Compound	Case	Method	Remark	Activation barrier relative to the adsorbed state [eV]	ΔETS (vs. separated reactants) [eV]
a-HfO2 (6.7 OH/nm²)	reaction OH* + BuSH → SBu* + H2O (BuSH = butanethiol), slab cell with a surface area of 1.19 nm²	HSE06-D3(BJ)//r²SCAN+rVV10	r2SCAN+rVV10 missed its lab check on barriers; a lower path may exist; one patch of a glass that a learned potential made	0.51	-0.75